Calculations on a (110)-oriented Ba2Pd surface (P42/mnm, tetragonal) with DFT (PBEsol) yield a surface energy per unit area of 0.5 J m-2.
With r2SCAN meta-GGA, we obtain for the (100) surface of ZnBeS2 (Pmc21) a surface energy per unit area of 0.5 J m-2.
With r²SCAN+rVV10, we obtain for a (111)-oriented Pd3Se4 surface (Fd-3m, cubic) a surface energy per unit area of 0.7 J m-2.
With r2SCAN meta-GGA, we obtain for a (10-2)-oriented MgCdZn2P4 surface (P21, monoclinic) a surface energy per unit area of 0.7 J m-2.
Calculations on a (011)-oriented TiReO4 surface (P2/c, monoclinic) with r²SCAN+rVV10 yield a surface energy per unit area of 1.7 J m-2.
With r²SCAN+rVV10, we obtain for the (10-11) surface of Pb4AsP3 (R-3) a surface energy per unit area of 0.5 J m-2.
Calculations on a (103)-oriented Cd3SeS2 surface (I4/mmm, tetragonal) with r²SCAN+rVV10 yield a surface energy per unit area of 0.7 J m-2.
With r2SCAN meta-GGA, we obtain for a (311)-oriented Li2Ga surface (Cmcm, orthorhombic) a surface energy per unit area of 0.8 J m-2.
Calculations on the (20-1) surface of Cu3Al (C2/m) with r2SCAN meta-GGA yield a surface energy per unit area of 1.6 J m-2.
With r2SCAN meta-GGA, we obtain for the (101) surface of InNb2O6 (P42/mnm) a surface energy per unit area of 0.5 J m-2.
With r2SCAN meta-GGA, we obtain for a (11-23)-oriented CdAl4As4S surface (R3m, rhombohedral) (remark: may be polar) a surface energy per unit area of 0.9 J m-2.
With r2SCAN meta-GGA, we obtain for a (1-11)-oriented LaSm2Th4N7 surface (P1, triclinic) a surface energy per unit area of 1.3 J m-2.
With r²SCAN+rVV10, we obtain for a (221)-oriented L12 ZrPt3 surface (Pm-3m, cubic) a surface energy per unit area of 2.5 J m-2.
Calculations on the (001) surface of Ni2Cu4Ga6Al3 (P4/mmm) (no spin) with r2SCAN meta-GGA yield a surface energy per unit area of 1.1 J m-2.
With r2SCAN meta-GGA, we obtain for the (103) surface of Ta3Nb3V2Ir8Ge8 (Pmm2) (remark: may be polar) a surface energy per unit area of 2.3 J m-2.
Calculations on the (100) surface of Cs2HgSiTe4 (I-42m) with r²SCAN+rVV10 yield a surface energy per unit area of 0.3 J m-2.
With r2SCAN meta-GGA, we obtain for the (11-20) surface of Cs6MgTl6Sn6 (R-3) a surface energy per unit area of 0.2 J m-2.
With r2SCAN meta-GGA, we obtain for a (001)-oriented BaYAlTiO6 surface (Pc, monoclinic) a surface energy per unit area of 1.3 J m-2.
With r2SCAN meta-GGA, we obtain for a (01-12)-oriented ScTi2N3 surface (P-3m1, trigonal) a surface energy per unit area of 1.5 J m-2.
With r²SCAN+rVV10, we obtain for a (10-14)-oriented Ag3BiO3 surface (R3c, rhombohedral) a surface energy per unit area of 0.8 J m-2.
Calculations on a (201)-oriented Pt5Ga3 surface (Cmmm, orthorhombic) with r2SCAN meta-GGA (remark: perhaps lowered by a distortion) yield a surface energy per unit area of 1.4 J m-2.
With r²SCAN+rVV10, we obtain for the (-111) face of (C2H6)(CH4)(HCl)2(PBrF2) (P1, triclinic) a surface energy per unit area of 0.1 J m-2.
Calculations on a (110)-oriented La2BiTe3 surface (P-4m2, tetragonal) with r²SCAN+rVV10 yield a surface energy per unit area of 0.7 J m-2.
With r²SCAN+rVV10, we obtain for the (001) surface of CsGa5Sb6 (P42/nnm) a surface energy per unit area of 0.2 J m-2.
With r²SCAN+rVV10, we obtain for a (112)-oriented Zn4Sb2Te3 surface (P-4m2, tetragonal) a surface energy per unit area of 0.5 J m-2.
With r²SCAN+rVV10, we obtain for a (110)-oriented half-Heusler TaIrSn surface a surface energy per unit area of 2.6 J m-2.
With r2SCAN meta-GGA, we obtain for the (001) surface of V3MoN4 (Fmm2) a surface energy per unit area of 2.9 J m-2.
Calculations on a (10-11)-oriented AgScSe2 surface (R3m, rhombohedral) with r2SCAN meta-GGA yield a surface energy per unit area of 0.5 J m-2.
Calculations on a (210)-oriented Cs2RbBiTe3 surface (P213, cubic) with r²SCAN+rVV10 yield a surface energy per unit area of 0.3 J m-2.
Calculations on a (0001)-oriented ZrW2N4 surface (P-3m1, trigonal) with r2SCAN meta-GGA yield a surface energy per unit area of 0.1 J m-2.
With r²SCAN+rVV10, we obtain for a (10-17)-oriented YBiZrO5 surface (R3m, rhombohedral) a surface energy per unit area of 1.0 J m-2.
With r²SCAN+rVV10, we obtain for the (001) surface of K3Cu5Se5 (C2221) a surface energy per unit area of 0.4 J m-2.